Computed values

When an O vacancy holding one H in amorphous InGaZnO4 (mean over 3 sites with 1 In + 1 Ga + 2 Zn around the site, Fermi level at the conduction band minimum, against ½O2 and ½H2) is calculated with hybrid DFT (HSE06) (remark: a learned potential made the glass; not checked against measurements; some of its traps are shallow in r2SCAN, and may ionise in a larger cell), the ΔEf (charge -1) is 4.32 eV. When SiMe3F adsorbed on bare Mo(110) (undissociated, 0.89 molecules/nm²) is calculated with r²SCAN+rVV10 (remark: at best metastable, as a reacted form is lower in r2SCAN+rVV10), the shortest F-Mo bond length between adsorbate and surface is 2.33 Å and the maximum change in Si–F bond length upon adsorption is 0.044 Å. When a C atom (bonded to H and 2 C; one of 5 alike) of intact adsorbed benzaldehyde on dehydrated a-SiO2 (strained, exposed Si sites, 1.4 free OH nm⁻²) (adsorbate coverage of 0.69 per nm²) is calculated with HSE06 ΔSCF on r²SCAN+rVV10 geometries (remark: its lab check passed, but had no case like this; one small patch, and a learned potential made the glass; the surface is metastable, as it has a lower form; at best metastable, as a reacted form is lower; less sure, as electrons probably drifted into a level that the hole pulls down), the binding energy Eb of the carbon 1s level with respect to the vacuum level of the surface without adsorbates (calibrated to one measured line) is 291.33 eV. We ran r²SCAN ΔSCF on r²SCAN+rVV10 geometries on a Ta atom (bonded to 5 F, and to Ru of the surface) of intact adsorbed TaF5 on adsorbate-free Ru (0001) facet (adsorbate coverage of 0.99 per nm²) (remark: its lab check passed, but had no case like this; its calibration, in a metal, may not carry over; less sure for a transition metal in a compound) and found that its EB(Ta 4f7/2) (EF = 0, calibrated to one experimental line) is 25.76 eV. We ran r²SCAN molecular dynamics on a recoiling O atom in HfO2 (hafnia) (monoclinic baddeleyite lattice (a < b < c, β = 99°), single 24.8 eV recoil of an atom with 4-fold Hf coordination, simulation box of 192 atoms at 0 K, initial velocity roughly 3° from [010] and 48° from the vector to a bonded neighbor, along a line passing 0.4 Å from the O atom 2.7 Å in front) (remark: may be off, as a trajectory didn't conserve energy well) and found that its E_kin of the PKA at 27.67 fs is 0.34 eV, its E_kin of the PKA at 41.95 fs is 3.25 eV, its E_kin of the PKA at 61.78 fs is 0.39 eV, its E_kin of the PKA at 95.37 fs is 1.00 eV, its E_kin of the PKA at 140.69 fs is 0.19 eV and its E_kin of the PKA at 208.19 fs is 0.05 eV.